First-principles data

Compound  Symmetry  Case  Functional  Mean nearest-neighbour (NN) spacing [Å]  Film thickness t from the outermost nuclear positions [Å]  Closest atom–atom distance [Å]
Ta2NbC3  I4/mmm  (110) surface, 8.9 Å film  DFT-PBEsol  2.123  6.801  2.036